{"compound": "tetragonal Ag3Mg5 (111)", "space_group": "I4/mcm", "method": "DFT (r2SCAN)", "work function [eV]": 3.8}
{"compound": "trigonal GeO6SrTe", "space_group": "P312", "system": "gap: HSE06", "method": "MPB, on PBEsol with the gap of HSE06", "shortest wavelength at which a waveguide's dispersion is anomalous [nm]": 604}